Calculated properties

With B3LYP-D4/C-PCM with 12 explicit outer waters, we obtain for [As(C2O4)(OH)2]⁻(aq) (seesaw, singlet, ligand bound by 2 carboxyl O; ligand, in any protonation state: oxalate) an average As–O bond distance for coordinated carboxy groups of 2.292 Å, a mean bond length ⟨As–OH⟩ of 1.796 Å, a number of H-bonds donated to outer-shell waters of 2 and a number of hydrogen bonds donated to the solute by outer-shell water molecules of 7.